First-principles data

Mg2CdZn3Te6 [P1]; DFT-r2SCAN; lattice constant a 4.436 Å; lattice constant b 7.302 Å; lattice constant c 11.83 Å
Ti5AuIn4 [P4/mmm]; DFT-r2SCAN; lattice constant a 2.968 Å; lattice constant c 20.96 Å
Sn2GeSi2 [P1], gallium dopant on a tin site (site 2 of 4), 1 of 12 replaced; DFT-r2SCAN; lattice constant a 4.155 Å; lattice constant b 5.941 Å; lattice constant c 10.98 Å; mean distance from the doped site to its 4 nearest neighbours 2.526 Å; change in volume per atom -1.463 %
La6IrCoPt2 [R3]; DFT-r2SCAN; lattice constant a 7.277 Å; lattice constant c 19.95 Å
Pd6AuCu2Sn3 [Pmmm]; DFT-r2SCAN; lattice constant a 3.871 Å; lattice constant b 4.049 Å; lattice constant c 12.14 Å
Pt8Al2Si [P-1], Ag substituting for Pt (10-fold site), 1 in 24; DFT-r2SCAN; lattice constant a 3.958 Å; lattice constant b 5.440 Å; lattice constant c 8.273 Å; mean distance from the doped site to its 10 nearest neighbours 2.821 Å; change in volume per atom 0.234 %
BeP2 [P4_12_12], magnesium dopant on a beryllium site, 1 of 16 replaced; DFT-r2SCAN; lattice constant a 4.829 Å; lattice constant c 17.27 Å; mean distance from the doped site to its 4 nearest neighbours 2.437 Å; change in volume per atom 2.252 %
Fe6PtNi2 [C2/m]; DFT-PBEsol; lattice constant a 11.15 Å; lattice constant b 3.556 Å; lattice constant c 5.588 Å; density 10.32 g/cm³; mean distance to the nearest neighbour 2.464 Å; β of the conventional cell 109.9 °
Y2Cu2Te [P-6m2], manganese dopant on a copper site (site 2 of 2), doped with 12.5% manganese; DFT-r2SCAN; lattice constant a 4.127 Å; lattice constant c 7.944 Å; mean distance from the doped site to its 3 nearest neighbours 2.407 Å; change in volume per atom 1.173 %
La2GeI2, selenium dopant on an iodine site in a sheet, 1 of 14 replaced; DFT-r2SCAN; lattice constant a 4.491 Å; height between the outermost atoms 7.533 Å; mean distance from the doped site to its 3 nearest neighbours 2.897 Å; change in area per atom -0.563 %
TiPt4Se5Te5 [P3m1], sulfur dopant on a tellurium site (site 2 of 5), 1 of 15 replaced; r2SCAN+D3(BJ); lattice constant a 3.834 Å; lattice constant c 27.64 Å; mean distance from the doped site to its 3 nearest neighbours 2.419 Å; change in volume per atom -1.055 %
Li2CoGeS4 [Pc], copper dopant on a cobalt site, 1 of 4 replaced; DFT-r2SCAN; lattice constant a 6.232 Å; lattice constant b 6.463 Å; lattice constant c 10.01 Å; mean distance from the doped site to its 4 nearest neighbours 2.282 Å; change in volume per atom -0.238 %
V2WMoSi8 [P2/m], hafnium dopant on a vanadium site (site 2 of 2), 1 of 4 replaced; DFT-r2SCAN; lattice constant a 6.388 Å; lattice constant b 3.193 Å; lattice constant c 8.510 Å; mean distance from the doped site to its 10 nearest neighbours 2.681 Å; change in volume per atom 3.203 %
anti-Ruddlesden–Popper Ca4Bi2O, arsenic dopant on a bismuth site, 1 of 10 replaced; DFT-r2SCAN; lattice constant a 4.708 Å; lattice constant c 16.51 Å; mean distance from the doped site to its 9 nearest neighbours 3.198 Å; change in volume per atom -1.150 %
Zn6InGa8 [R-3]; DFT-PBEsol; lattice constant a 8.008 Å; lattice constant c 14.11 Å
Ti10NiSnSb4 [C2]; DFT-r2SCAN; lattice constant a 11.69 Å; lattice constant b 10.46 Å; lattice constant c 5.210 Å